crystal	case	theory	remark	result
elementary step Mo(cyclo[CCHCHCHCH])(CO)2(NO)(ads) → Mo(CO)2(NO)(ads) + cyclo[CCHCHCHCH](ads) on the Mo(110) surface	-	harmonic transition-state theory on optB88-vdW//rev-vdW-DF2	the same calculation in rev-vdW-DF2 missed its lab check on barriers; the barrier may be far too high, as the path may not begin at the reactant's lowest pose	log10 of the backward rate constant in s⁻¹ (300 °C, per site at unit coverages) 2.6
the reaction SiH3CH3* → CH3* + SiH3* on Ru/Si-terminated CsCl-type RuSi(110) precovered with 7.2 Cl per nm²	0.97 nm² cell	harmonic transition-state theory on RPBE//rev-vdW-DF2	the surface itself rearranges; the layer rearranges into a higher form than its reference, and a lower one may exist; the barrier may be too high, as the path starts above the reactants' lowest state	log10 of the backward rate constant in s⁻¹ (300 °C, per site at unit coverages) 2.7
surface reaction CH3CH2OH_ads → CH3CHOH_ads + H_ads on Ru(0001) with 11.8 × 10¹⁴ cm⁻² of preadsorbed F	supercell area of 1.02 nm²	harmonic transition-state theory on RPBE//rev-vdW-DF2	includes a transfer of charge that depends on the cell, and is probably overstated	log10 of the backward rate constant in s⁻¹ (300 °C, per site at unit coverages) -9.1
reaction TiCp2* + H* → Ti(Cp)* + CpH* on Si-terminated C49-TiSi2(021) (axes a < c < b)	-	harmonic transition-state theory on rev-vdW-DF2	this method missed its lab check on barriers; the saddle is only one stage's, and another may be higher; DFT didn't follow the whole path	log10 of the backward rate constant in s⁻¹ (300 °C, per site at unit coverages) -1.0
HCOOH* → CHOH* + O* on Ir(111) precovered with 7.8 CO/nm²	supercell area of 1.03 nm²	harmonic transition-state theory on RPBE//rev-vdW-DF2	the layer rearranges into a higher form than its reference, and a lower one may exist; the barrier may be too high, as the path starts above the reactants' lowest state	log10 of the backward rate constant in s⁻¹ (300 °C, per site at unit coverages) 5.1
CH3CH(CH3)C(CH3)CH3(ads) → CH3C(CH3)C(CH3)CH3(ads) + H(ads) on RuAl(110) with mixed Al/Ru termination	-	harmonic transition-state theory on optB88-vdW//rev-vdW-DF2	the same calculation in rev-vdW-DF2 missed its lab check on barriers	log10 of the backward rate constant in s⁻¹ (300 °C, per site at unit coverages) 7.0
Rh(CH2CHCH2)(CO)2* dissociation to Rh(CH2CHCH)(CO)2* + H* at the (111) surface of rhodium	-	harmonic transition-state theory on rev-vdW-DF2	this method missed its lab check on barriers; a ligand is bound by another atom than usual	log10 of the backward rate constant in s⁻¹ (300 °C, per site at unit coverages) 5.5
conversion of adsorbed SiH4 and adsorbed chlorine into adsorbed SiH3 and adsorbed HCl on Co/Si-terminated CoSi2(110)	-	harmonic transition-state theory on r2SCAN+rVV10//rev-vdW-DF2	the same calculation in rev-vdW-DF2 missed its lab check on barriers; only an estimate, as no saddle converged; a reactant or product has no intact minimum	log10 of the backward rate constant in s⁻¹ (300 °C, per site at unit coverages) 7.2
splitting of surface-bound SiH2I2 into surface-bound SiHI2 and H on the Ni/Si-terminated (111) face of NiSi already carrying 6.9 adsorbed chlorine atoms per square nanometer	supercell area of 1.16 nm²	harmonic transition-state theory on optB88-vdW//rev-vdW-DF2	the same calculation in rev-vdW-DF2 missed its lab check on clean surfaces' barriers; the layer rearranges into a higher form than its reference, and a lower one may exist	log10 of the backward rate constant in s⁻¹ (300 °C, per site at unit coverages) 8.9
the reaction Ni(tmeda)Cl2* + Al(C2H5)3* → Ni(tmeda)Cl* + Al(C2H5)3Cl* on Al-terminated Ni2Al3(10-11)	tmeda: tetramethylethylenediamine	harmonic transition-state theory on RPBE//rev-vdW-DF2	only an estimate, as no saddle converged; a reactant or product has no intact minimum	log10 of the backward rate constant in s⁻¹ (300 °C, per site at unit coverages) -0.2
SiH4* → SiH3* + H* on the Si-terminated NbSi2(10-12) surface with 7.8 CH3O/nm² preadsorbed	supercell area of 1.53 nm²	harmonic transition-state theory on rev-vdW-DF2	this method missed its lab check on clean surfaces' barriers; the surface itself rearranges; the layer rearranges into a higher form than its reference, and a lower one may exist; no saddle was found on the path	log10 of the backward rate constant in s⁻¹ (300 °C, per site at unit coverages) 9.1; log10 of the reaction probability per collision from the gas (300 °C, if the layer doesn't block it) -7.1
decomposition of Si3H8* to SiH3SiH2SiH2* + H* over silicon-terminated tetragonal MoSi2(112) with preadsorbed bromine (6.5 atoms/nm²)	supercell area of 1.24 nm²	harmonic transition-state theory on optB88-vdW//rev-vdW-DF2	the same calculation in rev-vdW-DF2 missed its lab check on clean surfaces' barriers; the surface itself rearranges; the layer rearranges into a higher form than its reference, and a lower one may exist; the layer has a lower arrangement that the search missed	log10 of the backward rate constant in s⁻¹ (300 °C, per site at unit coverages) 3.1
the reaction SiH3Cl* → SiH2Cl* + H* on Si-terminated TaSi2(10-12) precovered with 7.9 Br per nm²	1.53 nm² cell	harmonic transition-state theory on r2SCAN+rVV10//rev-vdW-DF2	the same calculation in rev-vdW-DF2 missed its lab check on clean surfaces' barriers; the surface itself rearranges; the layer rearranges into a higher form than its reference, and a lower one may exist; an adsorbed state may be short-lived; the layer has a lower arrangement that the search missed; may include a further rebuilding of the surface	log10 of the backward rate constant in s⁻¹ (300 °C, per site at unit coverages) 4.0
the reaction SiH2I2* → SiHI2* + H* on Co/Si-terminated CoSi(100) precovered with 2.6 acac per nm²	1.56 nm² cell, acac: acetylacetonate	harmonic transition-state theory on optB88-vdW//rev-vdW-DF2	the same calculation in rev-vdW-DF2 missed its lab check on clean surfaces' barriers	log10 of the backward rate constant in s⁻¹ (300 °C, per site at unit coverages) 10.3; log10 of the reaction probability per collision from the gas (300 °C, if the layer doesn't block it) 0.0